ωB97X-D3(BJ) run on gaseous CHCl2Br⁺, doublet, cation of: bromodichloromethane finished: C–H interatomic distance = 1.086 Å, shortest C–Cl bond length (central atom to ligand) = 1.692 Å, longest center-to-ligand C–Cl distance = 1.766 Å, C–Br interatomic distance = 1.967 Å, smallest Br–C–Cl bond angle = 89 deg, widest angle at carbon between C–Br and C–Cl bonds = 115 deg
ωB97X-D3(BJ) run on transition state of the gas-phase abstraction Ru(C6H6)(chd) + OH → Ru(cyclo[CH2CHCHCHCHCH])(C6H6) + H2O, doublet path; chd: 1,3-cyclohexadiene finished: breaking carbon–hydrogen bond distance = 1.38 Å, bond order (Mayer) of the C–H bond undergoing cleavage = 0.50, forming O–H bond length = 1.21 Å, Mayer bond order between the bond-forming O and H atoms = 0.47
ωB97X-D3(BJ) run on transition state for the gas-phase abstraction reaction Zn(C2H5)2 + H → Zn(C2H4)(C2H5) + H2, doublet-state reaction finished: breaking carbon–hydrogen bond distance = 1.31 Å, bond order (Mayer) of the C–H bond undergoing cleavage = 0.55, d(H–H) of the forming bond = 0.99 Å, Mayer BO (H-H, forming) = 0.43
ωB97X-D3(BJ) run on reactant complex of the gas-phase abstraction Pt(CH3)2(cod) + H → Pt(cyclo[CH2CH2CHCHCH2CHCHCH])(CH3)2 + H2, doublet; cod: 1,5-cyclooctadiene finished: C-H internuclear distance for the bond broken in going from reactants to products = 1.10 Å, Mayer bond order of the C–H bond broken in the reaction = 0.94, interatomic distance for the H-H bond made in the reaction = 2.72 Å, Mayer bond index for the H-H bond formed by the reaction = 0.00
ωB97X-D3(BJ) run on reactant complex of the gas-phase abstraction Al(CH3CH(CH3)O)(CH3)2 + OH → Al(CH3C(CH3)O)(CH3)2 + H2O, doublet spin state finished: C-H internuclear distance for the bond broken in going from reactants to products = 1.11 Å, Mayer bond order of the C–H bond broken in the reaction = 0.93, O-H bond distance (bond that forms during the reaction) = 3.27 Å, bond order (Mayer) of the O–H bond formed on going from reactants to products = 0.00
ωB97X-D3(BJ) run on transition state of the gas-phase abstraction Rh(C2H4)2(acac) + OH → Rh(CH3C(O)CHC(CH2)O)(C2H4)2 + H2O, doublet path; acac: acetylacetonate finished: breaking carbon–hydrogen bond distance = 1.20 Å, bond order (Mayer) of the C–H bond undergoing cleavage = 0.70, forming O–H bond length = 1.35 Å, Mayer bond order between the bond-forming O and H atoms = 0.34
ωB97X-D3(BJ) run on transition state for the gas-phase abstraction reaction Nb(CH3O)5 + H → Nb(CH3O)4(HCHO) + H2, doublet-state reaction finished: breaking carbon–hydrogen bond distance = 1.30 Å, bond order (Mayer) of the C–H bond undergoing cleavage = 0.56, d(H–H) of the forming bond = 1.00 Å, Mayer BO (H-H, forming) = 0.42
PBE0-D3(BJ) run on gaseous CH2Br2 finished: C-H internuclear separation (center-ligand) = 1.083 Å, C-Br internuclear separation (center-ligand) = 1.920 Å, IAO partial charge of the central C atom = -0.43 e, q_Bader(C), central atom = -0.01 e
PBE0-D3(BJ) run on gaseous SiI3OCH3 finished: d(C-H) = 1.09 Å, d(C-O) = 1.42 Å, d(Si-O) = 1.62 Å, minimum Si-I distance = 2.420 Å, longest silicon-iodine bond length = 2.44 Å
ωB97X-D3(BJ) run on reactant complex of the gas-phase abstraction Ir(EtCp)(cod) + CH3 → Ir(cyclo[CH2CH2CHCHCH2CHCHCH])(EtCp) + CH4, doublet; cod: 1,5-cyclooctadiene finished: C-H internuclear distance for the bond broken in going from reactants to products = 1.10 Å, Mayer bond order of the C–H bond broken in the reaction = 0.94, C-H bond distance (bond that forms during the reaction) = 3.09 Å, bond order (Mayer) of the C–H bond formed on going from reactants to products = 0.00
ωB97X-D3(BJ) run on transition state of the gas-phase abstraction Ni(dmap)2 + OH → Ni(CH3N(CH3)CH2CH(CH2)O)(dmap) + H2O, doublet path; dmap: 1-dimethylamino-2-propoxide finished: breaking carbon–hydrogen bond distance = 1.25 Å, bond order (Mayer) of the C–H bond undergoing cleavage = 0.63, forming O–H bond length = 1.27 Å, Mayer bond order between the bond-forming O and H atoms = 0.43
ωB97X-D3(BJ) run on reactant complex of the gas-phase abstraction Ir(EtCp)(chd) + H → Ir(cyclo[C(CHCH3)CHCHCHCH])(chd) + H2, doublet; chd: 1,3-cyclohexadiene finished: C-H internuclear distance for the bond broken in going from reactants to products = 1.10 Å, Mayer bond order of the C–H bond broken in the reaction = 0.94, interatomic distance for the H-H bond made in the reaction = 5.39 Å, Mayer bond index for the H-H bond formed by the reaction = 0.00
ωB97X-D3(BJ) run on product complex of the gas-phase reaction Ru(C6H6)(chd) + Si(O)(OSiH3)3 → Ru(cyclo[CH2CHCHCHCHCH])(C6H6) + Si(OH)(OSiH3)3, doublet; second reactant: a molecular model of a non-bridging oxygen, which is an Si-O radical; surface modeled: silica; chd: 1,3-cyclohexadiene finished: C-H internuclear distance for the bond broken in going from reactants to products = 2.88 Å, Mayer bond order of the C–H bond broken in the reaction = 0.00, O-H bond distance (bond that forms during the reaction) = 0.97 Å, bond order (Mayer) of the O–H bond formed on going from reactants to products = 0.84
ωB97X-D3(BJ) run on gas-phase abstraction Cu(iPr-amd) + OH → Cu(CH3CH(CH3)NC(CH2)NCH(CH3)CH3) + H2O, iPr-amd: N,N'-diisopropylacetamidinate finished: r(C–H) of the reacting bond in the first reactant = 1.10 Å, first-reactant Mayer bond order for the C–H bond that undergoes reaction = 0.94, Hirshfeld partial charge on the Cu atom of the first reactant = 0.36 e, q_Hirshfeld(C) at the reaction site in the first reactant = -0.11 e
ωB97X-D3(BJ) run on the gas-phase abstraction Al(CH3)2Cl + H → Al(CH2)(CH3)Cl + H2 finished: r(C–H) of the reacting bond in the first reactant = 1.10 Å, first-reactant Mayer bond order for the C–H bond that undergoes reaction = 0.93, Hirshfeld partial charge on the Al atom of the first reactant = 0.58 e, q_Hirshfeld(C) at the reaction site in the first reactant = -0.31 e
ωB97X-D3(BJ) run on reactant complex of the gas-phase abstraction Ir(EtCp)(cod) + H → Ir(cyclo[C(CHCH3)CHCHCHCH])(cod) + H2, doublet; cod: 1,5-cyclooctadiene finished: C-H internuclear distance for the bond broken in going from reactants to products = 1.10 Å, Mayer bond order of the C–H bond broken in the reaction = 0.94, interatomic distance for the H-H bond made in the reaction = 3.09 Å, Mayer bond index for the H-H bond formed by the reaction = 0.00
ωB97X-D3(BJ) run on transition state of the gas-phase abstraction Ru(Me-amd)2(CO)2 + H → Ru(CH3NC(CH2)NCH3)(Me-amd)(CO)2 + H2, doublet path; Me-amd: N,N'-dimethylacetamidinate finished: breaking carbon–hydrogen bond distance = 1.34 Å, bond order (Mayer) of the C–H bond undergoing cleavage = 0.49, d(H–H) of the forming bond = 0.95 Å, Mayer BO (H-H, forming) = 0.50
ωB97X-D3(BJ) run on reactant complex (RC) for the abstraction SiH3N(CH3)2(g) + Cl(g) → SiH3N(CH2)(CH3)(g) + HCl(g), doublet spin state finished: C-H internuclear distance for the bond broken in going from reactants to products = 1.10 Å, Mayer bond order of the C–H bond broken in the reaction = 0.95, Cl-H bond distance (bond that forms during the reaction) = 3.08 Å, bond order (Mayer) of the Cl–H bond formed on going from reactants to products = 0.00
ωB97X-D3(BJ) run on gas-phase oxidative-addition reaction [Ir(acac)(CO)2] + CH4 → [IrH(acac)(CH3)(CO)2], acac: acetylacetonate (remark: a species has a lower, rearranged form) finished: d(C–H) of the broken bond in the product = 2.55 Å, Mayer's bond order for the ruptured carbon-hydrogen bond in the reaction product = 0.04, newly formed Ir–C bond distance in the product = 2.10 Å, product Mayer bond order for the newly created Ir–C bond = 0.89, newly formed Ir–H bond distance in the product = 1.57 Å, product Mayer bond order for the newly created Ir–H bond = 0.88
ωB97X-D3(BJ) run on gaseous CHCl3⁻, doublet, in loosely held pieces, anion of: trichloromethane finished: C–H interatomic distance = 1.102 Å, shortest C–Cl interatomic distance = 1.709 Å
ωB97X-D3(BJ) run on the gas-phase abstraction Ir(acac)(cod) + OH → Ir(CH3C(O)CHC(CH2)O)(cod) + H2O, acac: acetylacetonate, cod: 1,5-cyclooctadiene finished: r(C–H) of the reacting bond in the first reactant = 1.10 Å, first-reactant Mayer bond order for the C–H bond that undergoes reaction = 0.95, Hirshfeld partial charge on the Ir atom of the first reactant = 0.20 e, q_Hirshfeld(C) at the reaction site in the first reactant = -0.11 e
ωB97X-D3(BJ) run on the reactant complex of the gas-phase abstraction Ga(C2H5)3 + OH → Ga(CH3CH)(C2H5)2 + H2O, doublet finished: C-H internuclear distance for the bond broken in going from reactants to products = 1.10 Å, Mayer bond order of the C–H bond broken in the reaction = 0.93, O-H bond distance (bond that forms during the reaction) = 3.12 Å, bond order (Mayer) of the O–H bond formed on going from reactants to products = 0.00
ωB97X-D3(BJ) run on the reactant complex of the gas-phase abstraction Ir(MeCp)(chd) + H → Ir(cyclo[CH2CHCHCHCHCH])(MeCp) + H2, doublet; chd: 1,3-cyclohexadiene finished: C-H internuclear distance for the bond broken in going from reactants to products = 1.10 Å, Mayer bond order of the C–H bond broken in the reaction = 0.92, interatomic distance for the H-H bond made in the reaction = 2.15 Å, Mayer bond index for the H-H bond formed by the reaction = 0.00
ωB97X-D3(BJ) run on gaseous CHCl, name: chloromethylene (remark: a ground state's spin is unsure) finished: C–H interatomic distance = 1.107 Å, C–Cl interatomic distance = 1.680 Å, Cl-C-H bond angle = 105 deg
ωB97X-D3(BJ) run on gaseous CH2F⁻, singlet, anion of: fluoromethyl radical finished: carbon–hydrogen distance (centre to ligand) = 1.114 Å, C–F interatomic distance = 1.500 Å, F-C-H bond angle = 102 deg, H–C–H angle = 104 deg
ωB97X-D3(BJ) run on SiH(CH3)3 + OH → SiH(CH2)(CH3)2 + H2O (abstraction, gas phase) finished: r(C–H) of the reacting bond in the first reactant = 1.10 Å, first-reactant Mayer bond order for the C–H bond that undergoes reaction = 0.93, q_Hirshfeld(C) at the reaction site in the first reactant = -0.24 e
ωB97X-D3(BJ) run on gaseous CHClI, name: chloroiodomethyl radical finished: C–H interatomic distance = 1.080 Å, C–Cl interatomic distance = 1.688 Å, C–I interatomic distance = 2.035 Å, Cl-C-H bond angle = 118 deg, Cl-C-I bond angle = 121 deg, H-C-I bond angle = 119 deg
ωB97X-D3(BJ) run on gaseous CH2I⁻, singlet, anion of: iodomethyl radical finished: carbon–hydrogen distance (centre to ligand) = 1.106 Å, C–I interatomic distance = 2.252 Å, H–C–H angle = 104 deg, H-C-I bond angle = 98 deg
ωB97X-D3(BJ) run on transition state for the gas-phase abstraction reaction B(CH3)3 + H → B(CH2)(CH3)2 + H2, doublet-state reaction finished: breaking carbon–hydrogen bond distance = 1.31 Å, bond order (Mayer) of the C–H bond undergoing cleavage = 0.52, d(H–H) of the forming bond = 0.99 Å, Mayer BO (H-H, forming) = 0.41
ωB97X-D3(BJ) run on gas-phase CH4 activation by Mo(CO)5 through oxidative addition to yield MoH(CH3)(CO)5 finished: d(C–H) of the broken bond in the product = 3.82 Å, Mayer's bond order for the ruptured carbon-hydrogen bond in the reaction product = 0.00, newly formed Mo–C bond distance in the product = 2.29 Å, product Mayer bond order for the newly created Mo–C bond = 0.94, newly formed Mo–H bond distance in the product = 1.71 Å, product Mayer bond order for the newly created Mo–H bond = 0.70
ωB97X-D3(BJ) run on transition state of the gas-phase abstraction Mo(N(CH3)2)4 + H → Mo(CH3NCH2)(N(CH3)2)3 + H2, doublet-state reaction finished: breaking carbon–hydrogen bond distance = 1.46 Å, bond order (Mayer) of the C–H bond undergoing cleavage = 0.37, d(H–H) of the forming bond = 1.07 Å, Mayer BO (H-H, forming) = 0.37
ωB97X-D3(BJ) run on the gas-phase abstraction Ru(PhEt)(chd) + CH3 → Ru(cyclo[CH2CHCHCHCHCH])(PhEt) + CH4, PhEt: ethylbenzene, chd: 1,3-cyclohexadiene finished: r(C–H) of the reacting bond in the first reactant = 1.11 Å, first-reactant Mayer bond order for the C–H bond that undergoes reaction = 0.94, Hirshfeld partial charge on the Ru atom of the first reactant = 0.32 e, q_Hirshfeld(C) at the reaction site in the first reactant = -0.08 e